DFT results

[PBEsol] CoNiSi4 (R-3m, no. 166), neutral Co antisite on the Ni site, 24-atom cell, from the pure elements: formation energy = -0.32 eV
[SevenNet-0 (machine-learned potential)] CdMg2O3 (I-4m2, no. 119), neutral Mg monovacancy, 30-atom cell, from the pure elements: formation energy = 7.75 eV
[PBEsol] TaCr2 (P63/mmc), neutral Ta vacancy, 36-atom cell, Ta-rich: formation energy = 4.95 eV
[PBEsol] In3P2As (P3m1, no. 156), neutral P monovacancy (site 2 of 2), 24-atom cell, from the pure elements (remark: doubtful): formation energy = 2.31 eV
[PBEsol] ordered Mg0.25Cd0.5Zn0.25O (P3m1, no. 156), neutral O monovacancy (next to 4 Cd), 32-atom cell, from the pure elements: formation energy = 1.92 eV
[optB88-vdW] BC2N (Pmm2, no. 25), neutral C monovacancy (next to 2 B and 2 C), 32-atom cell, from the pure elements (remark: doubtful: it includes the strain energy of another functional's geometry): formation energy = 5.40 eV
[PBEsol] RuCuAg (I4mm, no. 107), neutral Ru monovacancy, 27-atom cell, from the pure elements: formation energy = 0.10 eV
[PBE] Ga3PAs2 (P3m1), neutral P vacancy, 24-atom cell, from the pure elements: formation energy = 2.90 eV
[PBEsol] ordered Zr0.5Ti0.5O2 (I4_1/a, no. 88), neutral O self-interstitial, 24-atom cell, from the pure elements: formation energy = 1.68 eV
[LDA] BiSbS3 (Cm, no. 8), neutral S monovacancy (next to 2 Sb), 30-atom cell, from the pure elements (remark: doubtful: it includes the strain energy of another functional's geometry): formation energy = 1.76 eV
[PBEsol] PbSi3C3Sn, neutral Sn antisite on the Pb site in a sheet, 32-atom cell, from the pure elements: formation energy = -0.28 eV
[MACE-MPA-0+D3(BJ) (machine-learned potential)] AgSbBr4 (P2/m, no. 10), neutral O interstitial, 24-atom cell, from the pure elements: formation energy = -0.94 eV
[MACE-MPA-0 (machine-learned potential)] Y2Se3, neutral Y monovacancy in a sheet, 35-atom cell, Y-rich: formation energy = 4.88 eV
[LDA] GeSb2S4 (R3m, no. 160), neutral Sb monovacancy (site 2 of 2), 28-atom cell, from the pure elements (remark: doubtful: it includes the strain energy of another functional's geometry): formation energy = 1.53 eV
[RPBE] Y2ScAlN4 (P2/m), neutral Y vacancy (site 1 of 2), 32-atom cell, from the pure elements (remark: doubtful: it includes the strain energy of another functional's geometry): formation energy = 7.96 eV
[PBE] ordered Mg0.5Zn0.5O (P-4m2, no. 115), neutral O monovacancy, 32-atom cell, from the pure elements: formation energy = 4.71 eV
[PET-OMat-S (machine-learned potential)] TiNbSi4 (Amm2, no. 38), neutral Ti monovacancy, 30-atom cell, from the pure elements: formation energy = 2.72 eV
[rSCAN] phenacite-type Ge3N4, neutral Cu interstitial, 28-atom cell, N-rich (remark: doubtful: it includes the strain energy of another functional's geometry): formation energy = 3.39 eV
[MACE-MPA-0 (machine-learned potential)] Co3NiSi8 (Cmmm, no. 65), neutral Si antisite on the Co site (site 2 of 2), 24-atom cell, from the pure elements: formation energy = 3.14 eV
[PBE] rock-salt RbH (Fm-3m, no. 225), neutral H monovacancy, 32-atom cell, H-rich (remark: doubtful: it includes the strain energy of another functional's geometry): formation energy = 0.97 eV
[LAK] ordered Ge0.25Si0.75O2 (P-4, no. 81), neutral Si monovacancy (site 2 of 2), 24-atom cell, from the pure elements (remark: doubtful: it includes the strain energy of another functional's geometry): formation energy = 16.16 eV
[PBEsol] PbTi4P6O24 (R-3), neutral Ti vacancy (site 2 of 2), 35-atom cell, from the pure elements: formation energy = 17.05 eV
[PBE] CdAl2Se4 (Fd-3m, no. 227), neutral Cd self-interstitial, 28-atom cell, from the pure elements: formation energy = 2.37 eV
[optB86b-vdW] GeS (R3m, no. 160), neutral H interstitial, 32-atom cell, Ge-rich (remark: doubtful: it includes the strain energy of another functional's geometry): formation energy = 1.81 eV
[PBE] rhombohedral In2O3, neutral In monovacancy, 30-atom cell, O-rich: formation energy = 4.46 eV
[PBEsol] ordered W0.5Mo0.5S2 (P-6m2, no. 187), neutral S monovacancy (next to 3 W), 24-atom cell, from the pure elements (remark: doubtful: it includes the strain energy of another functional's geometry): formation energy = 3.27 eV
[PET-OMAD-S (machine-learned potential)] La7RuPdTe2 (Cm, no. 8), neutral La monovacancy (site 1 of 7), 33-atom cell, from the pure elements: formation energy = 1.30 eV
[LDA] VSe2 (P-3m1, no. 164), neutral vanadium monovacancy, under +1.5% of biaxial strain in the (0001) plane, 24-atom cell, V-rich (remark: doubtful: it includes the strain energy of another functional's geometry): formation energy = 3.55 eV
[SevenNet-0 (machine-learned potential)] hexagonal TaB2, neutral Ta monovacancy, 24-atom cell, B-rich: formation energy = -0.59 eV
[r2SCAN] ordered Hf0.5Zr0.5Br4 (P2, no. 3), neutral Br self-interstitial, 30-atom cell, from the pure elements (remark: doubtful: it includes the strain energy of another functional's geometry): formation energy = 1.28 eV
[optB88-vdW] Pt3SSe5 (P3m1, no. 156), neutral Pt antisite on the S site, 36-atom cell, from the pure elements (remark: doubtful: it includes the strain energy of another functional's geometry): formation energy = 1.00 eV
[r2SCAN] ordered Ge0.125Si0.875 (Pm, no. 6), neutral Ge monovacancy (site 2 of 2), 32-atom cell, Ge-rich (remark: doubtful: it includes the strain energy of another functional's geometry): formation energy = 4.00 eV